compound  system  theory  remark  result
TiO2/SnO2 superlattice (anatase structure, (100) orientation)  2 and 2 cation planes in turn, stress-free, space group Pmna  r2SCAN+rVV10  not checked against measurements  average distance from Ti to its bonded neighbors 1.961 Å; shortest nearest-neighbour bond length at Ti sites 1.867 Å; effective number of nearest neighbors around Ti 5.7; maximum titanium offset with respect to its site in the ideal structure 0.10 Å; average distance from Sn to its bonded neighbors 2.037 Å; shortest nearest-neighbour bond length at Sn sites 2.010 Å
anatase TiO2 co-doped with 1 In on Ti and 1 F on O sites per 16 formula units  lowest-energy configuration found, zero stress, space group Pmm2  r2SCAN+rVV10  not checked against measurements  average distance from Ti to its bonded neighbors 1.942 Å; shortest nearest-neighbour bond length at Ti sites 1.850 Å; effective number of nearest neighbors around Ti 5.9; maximum titanium offset with respect to its site in the ideal structure 0.15 Å; average distance from In to its bonded neighbors 2.121 Å; shortest nearest-neighbour bond length at In sites 2.043 Å